DFT results

## NaBaMgGaSe4 (I-4)
r2SCAN results
low-frequency dielectric constant: 10.3

## GeSi2O6 (P4_32_12)
r2SCAN results
low-frequency dielectric constant: 4.4